Calculated properties

[PBEsol] ordered AlAs₀.₅Sb₀.₅ (space group No. 115), +2% uniaxial strain along [110]: strain energy = 2.041 meV/atom, uniaxial normal stress (compression negative) = 1.295 GPa
[PET-OMAD-S (machine-learned potential)] TaRuCoAl (space group No. 99), +0.75% biaxial strain in the (001) plane: strain energy = 2.015 meV/atom, average in-plane stress (σxx + σyy)/2 (tensile > 0) = 3.095 GPa
[PBEsol] WMoO6 (space group Cmm2), +3% uniaxial strain along [001]: strain energy = 3.465 meV/atom, uniaxial normal stress (compression negative) = 2.526 GPa
[PBEsol] ordered Zr₀.₂₅Ti₀.₇₅O₂ (space group No. 21), -2.4% biaxial strain in the (100) plane: strain energy = 9.320 meV/atom, average in-plane stress (σxx + σyy)/2 (tensile > 0) = -4.981 GPa
[PET-OMat-S (machine-learned potential)] Nb₃VC₂ (space group No. 156), +1.2% shear strain between [0001] and [11-20]: strain energy = 0.301 meV/atom, tangential stress = 0.655 GPa
[r²SCAN] HfWO₄ (space group No. 4), +3.6% uniaxial strain along [100], other dimensions held: strain energy = 15.88 meV/atom, uniaxial normal stress (compression negative) = 13.13 GPa
[MACE-MPA-0 (machine-learned potential)] Pb₂HfTiO₆ (space group No. 225), -1% biaxial strain in the (001) plane: strain energy = 2.767 meV/atom, average in-plane stress (σxx + σyy)/2 (tensile > 0) = -3.362 GPa
[SevenNet-0 (machine-learned potential)] Ge3Si11 (space group Imm2), -1.5% uniaxial strain along [100]: strain energy = 1.676 meV/atom, uniaxial normal stress (compression negative) = -1.704 GPa
[CHGNet 0.3.0 (machine-learned potential)] MoReS4, sheet, +0.8% biaxial strain in its plane: strain energy = 1.481 meV/atom, mean in-plane 2D stress (positive = tensile) = 1.009 N/m
[PBEsol] InAlO₃ (space group No. 194), +1% biaxial strain in the (0001) plane, other dimensions held: strain energy = 2.673 meV/atom, average in-plane stress (σxx + σyy)/2 (tensile > 0) = 4.276 GPa
[MEAM (force field)] B2 NiAl (space group Pm-3m), -0.5% biaxial strain in the (001) plane: strain energy = 0.328 meV/atom, average in-plane stress (σxx + σyy)/2 (tensile > 0) = -0.935 GPa
[rigid-ion Morse (force field)] Zr₃GeO₈ (space group No. 121), -0.5% uniaxial strain along [100]: strain energy = -21.94 meV/atom, uniaxial normal stress (compression negative) = 7.998 GPa
[LDA] ordered Cd₀.₅Hg₀.₅Se (space group No. 115), -4.5% biaxial strain in the (001) plane, other dimensions held: strain energy = 48.23 meV/atom, average in-plane stress (σxx + σyy)/2 (tensile > 0) = -6.720 GPa
[PBE+D3] cubic CsCdCl₃ (space group No. 221), +3% biaxial strain in the (001) plane: strain energy = 10.61 meV/atom, average in-plane stress (σxx + σyy)/2 (tensile > 0) = 1.794 GPa
[PET-OMat-S+D3(BJ) (machine-learned potential)] ordered AlP₀.₅As₀.₅ (space group No. 6), +1.6% uniaxial strain along [010]: strain energy = 1.923 meV/atom, uniaxial normal stress (compression negative) = 1.769 GPa
[MACE-MPA-0+D3(BJ) (machine-learned potential)] YLuAl2O6 (space group P-3m1), -1.6% biaxial strain in the (0001) plane: strain energy = 4.094 meV/atom, average in-plane stress (σxx + σyy)/2 (tensile > 0) = -3.668 GPa
[PBE] CsCl-type TiZn, -1.6% biaxial strain in the (001) plane: strain energy = 2.993 meV/atom, average in-plane stress (σxx + σyy)/2 (tensile > 0) = -1.449 GPa
[PBE] Ba₂ZrTiO₆ (space group No. 225), -1.6% biaxial strain in the (110) plane: strain energy = 7.578 meV/atom, average in-plane stress (σxx + σyy)/2 (tensile > 0) = -5.517 GPa
[r²SCAN] ZnO, two-dimensional (2D) nanosheet, +1.5% biaxial strain in its plane: strain energy = 10.58 meV/atom, mean in-plane 2D stress (positive = tensile) = 2.693 N/m
[PET-MAD-S 1.6 (machine-learned potential)] LuBa₂Cu₃O₆ (space group No. 123), -2.4% biaxial strain in the (001) plane: strain energy = 16.61 meV/atom, average in-plane stress (σxx + σyy)/2 (tensile > 0) = -7.856 GPa
[MACE-MPA-0 (machine-learned potential)] Li₂SbNbO₆ (space group No. 148), +0.75% uniaxial strain along [0001]: strain energy = 0.375 meV/atom, uniaxial normal stress (compression negative) = 1.434 GPa
[PET-OMat-S (machine-learned potential)] AuCuSn₂ (space group No. 58), +3% biaxial strain in the (100) plane: strain energy = 15.24 meV/atom, average in-plane stress (σxx + σyy)/2 (tensile > 0) = 3.546 GPa
[PBE] HfZrCSe (space group R3m), -1.2% biaxial strain in the (0001) plane (remark: doubtful: it includes the strain energy of another functional's geometry): strain energy = 13.32 meV/atom
[PET-OMAD-S (machine-learned potential)] In5GaAs6 (space group Pm), -1.5% biaxial strain in the (010) plane: strain energy = 3.934 meV/atom, average in-plane stress (σxx + σyy)/2 (tensile > 0) = -1.550 GPa
[r²SCAN] Ba₆SiGeO₁₀ (space group No. 121), -1% biaxial strain in the (110) plane: strain energy = 1.789 meV/atom, average in-plane stress (σxx + σyy)/2 (tensile > 0) = -1.495 GPa
[PBEsol] HfTiO4 (space group Pmmm), -2% biaxial strain in the (001) plane: strain energy = 18.38 meV/atom, average in-plane stress (σxx + σyy)/2 (tensile > 0) = -13.08 GPa
[AM05] rock-salt AgBr (space group No. 225), +0.5% biaxial strain in the (111) plane: strain energy = 0.076 meV/atom, average in-plane stress (σxx + σyy)/2 (tensile > 0) = 0.100 GPa
[PET-OMat-S (machine-learned potential)] Ba₂Al₄AsP₃ (space group No. 4), -1% uniaxial strain along [100]: strain energy = 0.506 meV/atom, uniaxial normal stress (compression negative) = -0.618 GPa
[PET-OMAD-S (machine-learned potential)] α-Sn (space group Fd-3m), +0.8% uniaxial strain along [001]: strain energy = 0.262 meV/atom, uniaxial normal stress (compression negative) = 0.304 GPa
[PBE] HfZrGe2O8 (space group P2), +1% biaxial strain in the (100) plane, other dimensions held: strain energy = 2.669 meV/atom, average in-plane stress (σxx + σyy)/2 (tensile > 0) = 3.236 GPa
[rigid-ion Morse (force field)] Sr2SnTiO6 (space group I4/m), -1.5% biaxial strain in the (100) plane (remark: doubtful): strain energy = 6.045 meV/atom, average in-plane stress (σxx + σyy)/2 (tensile > 0) = -5.187 GPa
[SevenNet-0 (machine-learned potential)] AgP₂ (space group No. 14), +1.5% shear strain between [001] and [010]: strain energy = 0.201 meV/atom, tangential stress = 0.229 GPa